DFT results

2H-MoS$_2$ (No. 194), complex formed by Se incorporated on the S sublattice and C incorporated on the S sublattice, 2H, expt. lattice, 0 charge state
functional: r2SCAN meta-GGA
remark: such values missed their lab check, which had only other elements
initial-state Mo 3d core-level binding-energy shift relative to the perfect crystal, averaged over 3 atoms 1.9 Å from the defect center: -0.24 eV
initial-state S 2p core-level binding-energy shift relative to the perfect crystal, averaged over 6 atoms 3.4 Å from the defect center: -0.05 eV
initial-state Mo 3d core-level binding-energy shift relative to the perfect crystal, averaged over 3 atoms 3.7 Å from the defect center: -0.06 eV
initial-state S 2p core-level binding-energy shift relative to the perfect crystal, averaged over 5 atoms 3.7 Å from the defect center: -0.05 eV